Calculations on Cu2ZnTiS2Se2 (Fmm2) with DFT-PBEsol yield a hole mass (harmonic mean over directions) of 0.802 m_e, a shear modulus (Hill average) of 17.48 GPa, a Young's modulus (Hill average) of 48.87 GPa, a Poisson's ratio (Hill average) of 0.398 and a longitudinal speed of sound in a polycrystal of 4.605 km/s.